DFT results

Q: What does PBE0+D4 give for an ultrathin sheet of In₄Te₂SeS (space group Pm, monoclinic) (thickness of 2 layers)?
A: The VBM depth below vacuum is 6.08 eV.